Compound	System	Theory	Remark	Result
atomic I adsorbed on Ru/Si-terminated CsCl-type RuSi(110) precovered with 2.1 tmm per nm²	0.97 nm² cell, tmm: trimethylenemethane	rev-vdW-DF2	-	closest I(ads)–Ru(surf) contact 2.78 angstrom
BF3 adsorbate on a hydroxylated monoclinic HfO2(001) surface with a bridging OH coverage of 7.6 per nm²	coverage 0.95 per nm², intact	RPBE-D3//r2SCAN+rVV10	not checked against measurements	adsorption energy (negative if bound) -1.23 eV
single Bi adatom at a type-A step edge (square microfacet) of Pd(111)	-	transition-state theory on r2SCAN+rVV10 with PBEsol's prefactor	this method missed its lab check on barriers; the slab's magnetism may be an artefact; the prefactor is assumed, and may be tenfold off	single-path rate of adatom descent at the step via atomic exchange at 25 °C 9.8e+07 s⁻¹; single-path rate of adatom descent at the step via atomic exchange at 100 °C 6.8e+08 s⁻¹; single-path rate of adatom descent at the step via atomic exchange at 250 °C 6.1e+09 s⁻¹; single-path rate of adatom descent at the step via atomic exchange at 400 °C 2.1e+10 s⁻¹
tetragonal SrTiO3(001) surface with TiO2 termination, bare to begin with, plus 14.9 adsorbed HF per nm²	1.21 nm² cell	r2SCAN+rVV10	a rebuilt layer, which a real surface needn't reach	mean net Bader charge before modification, lifted surface O atoms bonded to 2 added H atoms -1.25 e; final mean Bader charge on lifted surface O with 2 bonds to added H -1.23 e; average pre-modification O–Sr bond distance over the unbroken backbonds of lifted surface O coordinated to 2 added H 2.727 angstrom; ⟨d(O–Sr)⟩ after modification (unbroken back bonds, lifted surface O bound to 2 added H) 2.503 angstrom
wurtzite Zn0.67Mg0.33O(0001) film sandwiched between Ta-terminated TaC(111) electrodes under short-circuit conditions	8 cation planes thick, ordered alloy with zigzag chains of the rarer cation, rock-salt TaC strained to fit the film, single domain	r2SCAN+rVV10	not checked against measurements	lower principal misfit strain in the electrode fitted to the film (+ tensile, − compressive) 2.8 %; maximum in-plane principal strain applied to the electrode to match the film (positive for tension) 2.8 %
gaseous W(CO)5(py)	name: pentacarbonyl(pyridine)tungsten	r2SCAN-D4//ωB97X-D3(BJ)	not checked against measurements	IP_vert 7.51 eV; ionization energy (adiabatic) 7.44 eV; electron affinity (vertical) 0.82 eV; EA (adiabatic) 1.07 eV; anion VDE 1.10 eV
single Ag adatom at a type-A step edge (square microfacet) of Al(111)	-	transition-state theory on PBEsol with r2SCAN+rVV10's prefactor	the same calculation in r2SCAN+rVV10 missed its lab check on barriers; the prefactor is assumed, and may be tenfold off; only a scale, as the barrier is under 3 kT	single-path rate of adatom descent at the step via atomic exchange at 25 °C 7.6e+11 s⁻¹; single-path rate of adatom descent at the step via atomic exchange at 100 °C 8.5e+11 s⁻¹; single-path rate of adatom descent at the step via atomic exchange at 250 °C 9.7e+11 s⁻¹; single-path rate of adatom descent at the step via atomic exchange at 400 °C 1e+12 s⁻¹
amorphous SiO2 with one OH group to six Si (modelled as Si36O75H6)	reaction Si-O + CH3OH → Si-OCH3 + H-O of one molecule with one Si-O bond, at one 1.62 Å bond picked as typical, with the attacked Si bonded to 4 O, and the leaving O to 2 Si at an angle of 128° to the bond	rev-vdW-DF2 on r2SCAN+rVV10 geometries	not checked against measurements; the glass is a bond-switching model	energy of the unreacted molecule adjacent to the bond vs. the isolated molecule and guest-free glass 0.05 eV